Relaxed structures from a DFT study of interstitial O in a stack of amorphous HfO2 and amorphous SiO2 between TiN(001) electrodes with 1.7 more O per nm²

They can include metastable forms and reference structures, such as a clean host or a free molecule. Learned potentials proposed many of the starting structures, and made any amorphous part.

A periodic cell (Hf35N65O123Si24Ti65), relaxed in HSE06:
312
Lattice="10.79 0 0 0 10.79 0 -0.2897 2.055 31.5144" pbc="T T T"
N 10.634 1.194 0.038
N 1.472 3.613 0.026
N 0.61 7.757 0.046
N 6.429 0.323 0.076
N 3.971 1.977 0.084
N 5.582 4.457 0.061
N 9.745 5.326 0.121
N 7.24 6.894 0.141
N 4.72 8.58 0.116
N 8.899 9.43 0.074
N 2.291 10.265 0.072
Ti 4.346 10.668 0.137
Ti 6.02 2.338 0.211
N 8.088 2.783 0.157
Ti 3.529 4.053 0.188
Ti 1.085 5.76 0.188
Ti 5.108 6.533 0.19
Ti 2.696 8.164 0.183
N 8.526 0.727 2.121
Ti 10.621 1.117 2.102
N 1.86 1.555 2.098
Ti 3.869 1.961 2.146
N 6.029 2.38 2.15
Ti 8.211 2.79 2.149
N 10.178 3.219 2.1
N 7.686 4.85 2.128
Ti 9.691 5.314 2.147
N 1.021 5.701 2.139
Ti 3.107 6.087 2.115
Ti 7.303 6.953 2.143
N 9.34 7.372 2.118
N 2.681 8.198 2.124
N 6.858 9.026 2.094
N 0.194 9.861 2.072
N 4.375 10.682 2.135
Ti 6.452 0.314 2.182
Ti 1.412 3.547 2.177
N 3.529 4.037 2.152
Ti 5.669 4.471 2.203
N 5.195 6.53 2.152
Ti 0.551 7.821 2.186
Ti 4.835 8.606 2.199
Ti 8.891 9.423 2.155
Ti 2.275 10.35 2.153
N 10.598 1.149 4.239
N 3.941 1.972 4.249
Ti 6.043 2.341 4.233
N 8.111 2.8 4.237
N 1.459 3.636 4.239
Ti 3.535 4.063 4.22
N 9.759 5.281 4.238
Ti 1.094 5.754 4.204
Ti 5.138 6.547 4.232
N 0.621 7.789 4.226
N 4.785 8.616 4.244
Ti 6.888 9.057 4.215
N 8.948 9.442 4.239
Ti 0.2 9.83 4.191
N 2.285 10.275 4.236
Ti 4.392 10.704 4.209
N 6.455 0.289 4.251
Ti 8.494 0.766 4.341
Ti 1.88 1.554 4.321
Ti 10.169 3.239 4.297
N 5.604 4.458 4.256
Ti 7.667 4.819 4.296
N 3.126 6.127 4.258
N 7.28 6.943 4.256
Ti 9.384 7.327 4.331
Ti 2.674 8.17 4.259
N 6.038 2.377 6.336
Ti 1.425 3.602 6.308
N 3.533 4.065 6.325
Ti 5.638 4.506 6.297
Ti 9.747 5.317 6.317
N 5.207 6.539 6.331
Ti 0.637 7.821 6.275
N 2.728 8.21 6.327
Ti 4.856 8.584 6.284
Ti 8.919 9.391 6.327
Ti 2.278 10.343 6.3
Ti 6.482 11.069 6.307
N 8.539 0.709 6.365
Ti 10.63 1.11 6.372
N 1.874 1.579 6.366
Ti 3.919 2.029 6.409
Ti 8.116 2.806 6.369
N 10.169 3.216 6.412
N 7.697 4.87 6.394
N 1.046 5.728 6.354
Ti 3.174 6.097 6.41
Ti 7.253 6.939 6.38
N 9.356 7.357 6.41
N 6.889 9.022 6.406
N 0.222 9.852 6.387
N 4.383 10.691 6.353
N 5.598 4.471 8.345
N 4.863 8.643 8.345
Ti 4.455 10.621 8.322
Ti 8.473 0.701 8.396
Ti 1.873 1.573 8.381
Ti 6.024 2.352 8.397
Ti 10.202 3.337 8.443
N 1.434 3.69 8.418
Ti 3.515 4.146 8.391
N 9.781 5.268 8.416
Ti 1.08 5.775 8.438
Ti 5.178 6.559 8.407
N 0.657 7.802 8.411
Ti 2.697 8.244 8.381
N 8.985 9.419 8.403
N 2.343 10.31 8.365
N 6.437 11.065 8.431
N 10.632 1.112 8.54
N 3.942 1.978 8.49
Ti 7.647 4.76 8.456
N 7.288 6.926 8.549
Ti 9.444 7.309 8.466
Ti 0.222 9.768 8.512
N 8.118 2.781 8.581
N 3.146 6.183 8.568
Ti 6.907 9.103 8.628
O 3.003 8.333 10.276
O 5.973 2.46 10.375
O 5.249 6.482 10.447
O 0.542 9.914 10.425
O 8.529 11.461 10.399
O 3.257 4.168 10.524
O 7.638 4.753 10.481
O 9.292 7.091 10.529
O 1.782 2.002 10.554
Hf 3.946 2.179 10.619
O 10.187 3.079 10.637
O 1.14 5.865 10.556
O 7.152 8.899 10.577
Hf 7.249 6.756 10.777
Hf 10.636 1.014 10.919
Hf 7.871 2.707 10.968
Hf 3.328 6.45 10.971
O 4.011 10.948 11.153
Hf 1.223 3.988 11.377
Hf 2.353 9.772 11.585
Hf 10.617 7.045 12.03
Hf 7.893 10.127 12.103
O 1.656 7.912 12.25
O 1.108 11.228 12.429
O 9.359 1.029 12.545
O 6.823 1.113 12.505
O 4.276 2.367 12.578
O -0.118 5.08 12.693
O 2.697 5.326 12.672
O 9.374 8.715 12.708
O 4.091 7.541 12.771
O 8.128 3.431 12.875
O 7.083 6.673 12.899
O 6.071 9.476 13.065
Hf 4.89 11.262 13.257
O 1.542 3.05 13.406
O 5.4 4.568 13.445
O 3.069 10.235 13.555
Hf 3.641 3.826 13.861
Hf 7.238 4.836 14.006
Hf 2.417 7.016 14.003
Hf 5.646 7.685 14.011
Hf 8.172 1.71 14.117
O 0.204 7.336 14.107
Hf 1.69 1.001 14.226
O 8.268 10.359 14.311
Hf 0.006 4.301 14.623
O 3.572 1.659 14.693
Hf 9.794 8.836 14.748
O 10.076 2.402 14.857
O 4.2 6.474 15.036
O 0.317 10.423 15.009
O 5.969 11.614 15.004
O 1.78 5.365 15.063
O 9.044 5.374 15.088
O 7.257 3.261 15.369
O 7.92 8.17 15.551
O 5.266 9.097 15.631
O 6.593 6.005 15.672
O 4.189 3.784 15.814
O 2.262 7.977 15.82
Hf 7.113 10.132 16.078
O 8.295 1.151 16.167
O 1.382 1.786 16.326
Hf 4.676 1.835 16.406
Hf 10.316 11.656 16.526
O 0.188 4.626 16.685
Hf 4.868 5.508 16.727
Hf 8.355 6.496 16.715
O 10.299 7.479 16.679
Hf 1.357 6.333 16.93
Hf 3.632 9.007 16.857
O 9.286 9.845 16.871
O 3.447 11.029 16.973
Hf 7.757 2.788 17.314
O 4.634 7.384 17.541
O 6.289 11.822 17.52
O 5.946 3.837 17.689
O 3.016 5.493 17.814
O 9.694 2.312 17.875
O 8.597 4.708 18.014
O 6.83 9.442 18.109
O 0.553 10.822 18.135
Hf 2.077 1.436 18.218
O 1.598 8.338 18.215
O 3.897 2.399 18.284
O 6.826 6.469 18.334
Hf 10.323 8.858 18.299
Hf 10.55 4.002 18.532
O 0.677 5.846 18.846
O 9.04 7.409 18.941
O 4.039 9.242 18.954
O 1.456 3.152 19.12
Hf 5.723 8.009 19.102
O 7.362 2.232 19.349
Hf 5.462 3.051 19.442
Hf 7.008 10.998 19.404
Hf 2.352 5.34 19.866
Hf 8.188 5.816 19.87
O 8.906 10.403 19.942
Hf 2.327 8.931 19.971
O 2.547 11.212 20.071
O 5.216 11.877 20.166
O 4.213 4.508 20.387
O 0.262 9.101 20.364
O 6.62 4.51 20.508
O 9.721 4.464 20.478
O 2.741 7.154 20.531
O 5.492 6.856 20.739
O 6.363 9.42 20.692
Si 3.837 11.547 20.976
Si 9.918 9.989 21.149
Si 5.391 5.344 21.21
O 1.323 4.876 21.481
O 4.101 10.121 21.726
O 8.093 6.389 21.759
Si -0.13 4.363 21.866
O -0.113 11.195 21.871
O 3.716 2.041 21.97
Si 5.673 9.762 22.115
O 9.189 9.152 22.323
O -0.02 2.853 22.384
O 6.426 11.111 22.612
O 5.245 5.049 22.777
Si 0.308 12.232 23.026
O 9.955 5.17 23.06
Si 8.573 5.986 23.243
O 5.61 8.695 23.313
O 1.865 11.949 23.378
O 6.387 2.791 23.48
Si 3.275 1.892 23.561
O 0.529 8.375 23.651
Si 9.702 8.618 23.774
Si 6.106 12.05 23.911
Si 6.109 4.322 23.954
O 3.096 9.081 24.021
O 7.499 5.107 24.075
O 8.882 7.294 24.126
O 4.509 11.855 24.224
O 10.342 12.02 24.428
O 3.076 3.202 24.477
Si 4.541 8.522 24.517
Si 1.669 8.794 24.733
O 4.289 6.97 24.886
O 9.473 9.666 24.974
O 7.023 11.559 25.105
O 5.273 4.264 25.339
O 1.189 10.142 25.459
Si 10.501 10.807 25.503
Si 3.751 3.909 25.792
O 1.893 7.611 25.813
O 5.013 9.204 25.907
Si 3.237 6.77 26.127
O 2.893 5.221 26.163
Si 7.13 11.608 26.727
O 10.262 11.305 26.987
O 7.851 2.218 27.058
O 3.719 3.09 27.167
O 7.842 10.229 27.189
O 5.604 11.724 27.256
O 3.944 7.381 27.461
Si 4.875 8.725 27.475
O 8.259 4.826 27.649
O 8.682 7.519 27.654
O 1.7 12.4 27.709
O 10.192 2.979 27.84
Si 8.606 3.278 28.029
O 6.306 8.457 28.135
Si 7.889 8.891 28.134
Si 0.116 12.331 28.07
Si 2.828 2.527 28.407
O 4.169 9.885 28.377
Si 8.568 6.147 28.576
Si 5.001 11.271 28.683
O 3.936 12.401 29.257
O 2.109 3.522 29.435
O 8.15 2.961 29.54
O 9.834 5.69 29.499
O 8.648 9.299 29.503
O 7.375 6.526 29.611
O 6.244 11.07 29.645
O -0.086 11.813 29.559
Ti 8.189 2.812 31.343
Ti 1.648 3.604 31.269
Ti 9.963 5.324 31.309
Ti 8.998 9.372 31.285
Ti 7.305 6.861 31.407
Ti -0.092 11.851 31.405
N 2.824 8.178 31.478
Ti 6.563 11.151 31.487

A periodic cell (Hf35N65O122Si24Ti65), relaxed in HSE06:
311
Lattice="10.79 0 0 0 10.79 0 -0.2897 2.055 31.5144" pbc="T T T"
N 10.63 1.177 0.038
N 1.471 3.595 0.025
N 0.608 7.739 0.043
N 6.429 0.306 0.072
N 3.971 1.958 0.084
N 5.58 4.439 0.056
N 9.742 5.31 0.117
N 7.239 6.877 0.136
N 4.719 8.562 0.111
N 8.898 9.413 0.07
N 2.293 10.246 0.072
Ti 4.342 10.646 0.132
Ti 6.018 2.319 0.206
N 8.087 2.766 0.152
Ti 3.529 4.036 0.183
Ti 1.085 5.74 0.183
Ti 5.107 6.515 0.184
Ti 2.694 8.144 0.18
N 8.524 0.708 2.116
Ti 10.619 1.099 2.1
N 1.859 1.536 2.094
Ti 3.866 1.941 2.143
N 6.027 2.36 2.144
Ti 8.209 2.772 2.144
N 10.177 3.201 2.095
N 3.527 4.017 2.148
N 7.684 4.831 2.123
Ti 9.69 5.294 2.142
N 1.02 5.681 2.134
Ti 3.105 6.067 2.11
N 5.193 6.511 2.146
Ti 7.302 6.933 2.138
N 9.338 7.353 2.113
N 2.679 8.177 2.12
N 6.856 9.007 2.089
Ti 8.89 9.404 2.149
N 0.192 9.842 2.07
N 4.374 10.662 2.129
Ti 6.451 0.295 2.177
Ti 1.411 3.528 2.174
Ti 5.666 4.45 2.198
Ti 0.548 7.8 2.181
Ti 4.832 8.587 2.195
Ti 2.274 10.331 2.152
N 10.596 1.128 4.234
N 3.939 1.95 4.245
Ti 6.042 2.319 4.228
N 8.108 2.779 4.231
N 1.458 3.615 4.235
Ti 3.533 4.041 4.215
N 9.757 5.261 4.232
Ti 1.092 5.732 4.199
Ti 5.136 6.526 4.228
N 7.277 6.921 4.25
N 0.619 7.767 4.22
N 4.782 8.593 4.239
Ti 6.884 9.034 4.211
N 8.945 9.42 4.233
Ti 0.198 9.81 4.186
N 2.282 10.253 4.233
Ti 4.39 10.681 4.205
N 6.452 11.057 4.244
Ti 8.491 0.745 4.335
Ti 1.878 1.533 4.316
Ti 10.166 3.218 4.292
N 5.602 4.436 4.25
Ti 7.664 4.798 4.29
N 3.125 6.105 4.253
Ti 9.381 7.305 4.326
Ti 2.673 8.148 4.254
N 6.035 2.353 6.331
Ti 1.423 3.578 6.303
N 3.53 4.041 6.32
Ti 5.634 4.481 6.291
Ti 9.745 5.294 6.311
N 1.044 5.704 6.348
N 5.204 6.515 6.325
Ti 0.634 7.798 6.268
N 2.725 8.186 6.322
Ti 4.851 8.56 6.278
Ti 8.918 9.366 6.32
Ti 2.274 10.319 6.294
N 4.38 10.667 6.346
Ti 6.479 11.046 6.299
N 8.536 0.686 6.357
Ti 10.628 1.087 6.366
N 1.871 1.555 6.362
Ti 3.917 2.005 6.405
Ti 8.115 2.784 6.36
N 10.166 3.193 6.405
N 7.693 4.846 6.386
Ti 3.17 6.072 6.406
Ti 7.25 6.914 6.375
N 9.353 7.333 6.402
N 6.885 8.998 6.401
N 0.219 9.829 6.381
N 5.595 4.444 8.34
N 4.856 8.617 8.343
Ti 4.45 10.596 8.31
Ti 8.47 0.674 8.385
Ti 1.87 1.548 8.376
Ti 6.023 2.325 8.391
Ti 10.198 3.313 8.434
N 1.431 3.665 8.418
Ti 3.514 4.117 8.386
Ti 7.643 4.733 8.45
N 9.778 5.245 8.409
Ti 1.078 5.752 8.43
Ti 5.172 6.533 8.399
N 0.653 7.777 8.403
Ti 2.692 8.218 8.379
N 8.981 9.392 8.395
N 2.342 10.285 8.363
N 6.433 11.039 8.421
N 10.629 1.088 8.533
N 3.94 1.951 8.488
N 7.285 6.902 8.539
Ti 9.442 7.286 8.454
Ti 0.215 9.743 8.505
N 8.116 2.754 8.57
N 3.142 6.155 8.563
Ti 6.903 9.079 8.616
O 2.977 8.292 10.283
O 5.981 2.418 10.369
O 5.247 6.451 10.436
O 0.53 9.893 10.412
O 8.517 11.419 10.383
O 3.256 4.138 10.524
O 7.639 4.724 10.471
O 9.29 7.068 10.525
O 1.778 1.972 10.559
Hf 3.949 2.149 10.616
O 10.177 3.058 10.618
O 1.127 5.843 10.551
O 7.142 8.877 10.578
Hf 7.246 6.73 10.758
Hf 10.628 0.993 10.911
Hf 7.883 2.671 10.958
Hf 3.332 6.41 10.968
O 4 10.922 11.177
Hf 1.208 3.967 11.36
Hf 2.33 9.738 11.579
Hf 10.59 7.005 12.034
Hf 7.887 10.108 12.093
O 1.599 7.908 12.27
O 1.073 11.186 12.431
O 6.791 1.058 12.534
O 9.318 1.074 12.508
O 4.321 2.356 12.566
O 10.659 5.038 12.689
O 2.657 5.297 12.661
O 4.066 7.499 12.746
O 9.385 8.708 12.701
O 8.062 3.396 12.858
O 7.088 6.641 12.869
O 6.081 9.436 13.105
Hf 4.867 11.216 13.258
O 1.513 3.009 13.404
O 5.322 4.628 13.445
O 3.045 10.168 13.548
Hf 3.6 3.772 13.828
Hf 7.182 4.81 13.964
Hf 2.39 7.003 13.996
Hf 5.632 7.629 14
Hf 8.134 1.695 14.133
Hf 1.67 0.94 14.23
O 0.166 7.281 14.15
O 8.315 10.377 14.294
O 3.552 1.602 14.625
Hf 0.009 4.239 14.615
Hf 9.81 8.83 14.734
O 10.011 2.362 14.862
O 9.017 5.278 15.027
O 4.147 6.529 15.04
O 0.309 10.397 15.018
O 1.782 5.335 15.053
O 5.915 11.507 15.073
O 7.197 3.239 15.336
O 7.928 8.141 15.446
O 6.534 6.017 15.617
O 5.272 8.987 15.663
O 4.133 3.722 15.785
O 2.191 7.967 15.83
Hf 7.131 10.017 16.003
O 8.192 1.109 16.243
O 1.367 1.748 16.289
Hf 4.578 1.765 16.398
Hf 10.259 11.637 16.532
Hf 8.329 6.421 16.602
O 0.191 4.586 16.669
Hf 4.723 5.477 16.672
O 10.191 7.412 16.834
O 9.295 9.788 16.848
Hf 1.289 6.319 16.882
Hf 3.632 8.9 16.895
O 3.435 10.937 16.959
Hf 7.74 2.872 17.288
O 4.734 7.281 17.631
O 6.166 1.483 17.676
O 5.996 4.152 17.694
O 9.674 2.378 17.791
O 8.64 4.816 18.029
O 6.772 9.715 18.055
Hf 2.041 1.449 18.219
O 3.829 2.475 18.218
O 0.489 10.879 18.151
O 1.604 8.405 18.269
O 7.232 6.882 18.356
Hf 10.35 8.899 18.398
Hf 10.557 4.011 18.562
O 0.802 5.793 18.806
O 4.075 9.235 18.937
Hf 5.818 8.106 19.107
O 1.377 3.062 19.169
Hf 5.503 3.127 19.317
O 7.47 2.355 19.393
Hf 7.053 11.158 19.43
O 9.418 7.55 19.511
Hf 2.421 5.459 19.945
Hf 8.332 5.968 19.937
O 8.931 10.464 19.939
Hf 2.38 9.017 20.011
O 2.602 11.266 20.04
O 5.245 11.986 20.18
O 4.25 4.552 20.366
O 6.67 4.582 20.409
O 0.393 9.346 20.448
O 9.787 4.527 20.516
O 2.756 7.24 20.627
O 5.517 6.902 20.667
O 6.405 9.506 20.68
Si 3.868 11.632 20.968
Si 5.474 5.383 21.16
Si 9.927 10.087 21.178
O 1.372 4.954 21.511
O 4.124 10.181 21.692
O 7.988 6.381 21.843
Si -0.085 4.453 21.915
O 10.51 11.36 21.948
O 3.698 2.089 21.988
Si 5.691 9.815 22.099
O 9.211 9.178 22.308
O 0.057 2.979 22.51
O 6.437 11.157 22.61
O 5.33 5.099 22.735
Si 0.297 1.529 23.094
O 9.979 5.293 23.074
Si 8.556 6.029 23.3
O 5.606 8.732 23.283
O 1.854 11.936 23.366
O 6.398 2.822 23.491
Si 3.257 1.897 23.568
O 0.525 8.4 23.661
Si 9.701 8.663 23.77
Si 6.128 4.358 23.95
Si 6.107 12.084 23.913
O 3.096 9.112 24.004
O 7.528 5.114 24.157
O 8.853 7.362 24.155
O 4.509 11.877 24.221
O 3.04 3.195 24.497
Si 4.542 8.545 24.491
O 10.386 12.119 24.527
Si 1.673 8.823 24.727
O 4.286 6.991 24.854
O 9.482 9.74 24.948
O 7.02 11.57 25.101
O 5.246 4.295 25.308
O 1.202 10.167 25.466
Si 10.52 10.843 25.526
Si 3.737 3.925 25.784
O 1.902 7.64 25.805
O 5.022 9.213 25.888
O 2.88 5.241 26.145
Si 3.241 6.786 26.102
Si 7.135 11.609 26.72
O 10.272 11.278 27.03
O 7.866 2.212 27.052
O 3.724 3.12 27.172
O 7.843 10.227 27.181
O 5.612 11.735 27.255
O 3.958 7.383 27.438
Si 4.883 8.728 27.454
O 8.265 4.819 27.647
O 8.687 7.514 27.652
O 1.71 12.407 27.705
O 10.203 2.975 27.848
Si 8.615 3.271 28.026
O 6.31 8.454 28.121
Si 7.892 8.888 28.124
Si 0.13 12.33 28.082
Si 2.837 2.535 28.403
O 4.174 9.886 28.358
Si 8.57 6.142 28.571
Si 5.004 11.27 28.674
O 3.942 12.402 29.252
O 2.111 3.519 29.439
O 8.153 2.95 29.536
O 9.835 5.681 29.497
O 8.647 9.294 29.498
O 7.376 6.517 29.605
O 6.242 11.058 29.642
O -0.066 11.814 29.572
Ti 8.191 2.795 31.336
Ti 1.646 3.593 31.268
Ti 9.959 5.307 31.304
Ti 8.998 9.356 31.279
Ti 7.303 6.845 31.4
Ti -0.09 11.837 31.41
N 2.822 8.159 31.473
Ti 6.562 11.134 31.48
